First-principles data

According to LAK, Ca2Pt2Cd (Immm) (remark: not checked against measurements) has a Fermi surface area summed over both spins of 20.8 Å⁻², a mean Fermi velocity of 7.75 ×10⁵ m/s and a density of states at the Fermi level of 0.396 states/(eV atom).